Simulation summary

At the r2SCAN+D3(BJ)-ATM level, ordered LiTa₀.₅Nb₀.₅O₃ in R-3, #148 shows an orientationally averaged effective hole mass (harmonic average) of 1.697 m₀.
At the PBEsol level, Cs2PbSnBr4Cl2 in I4/mmm shows an orientationally averaged effective hole mass (harmonic average) of 0.085 m₀.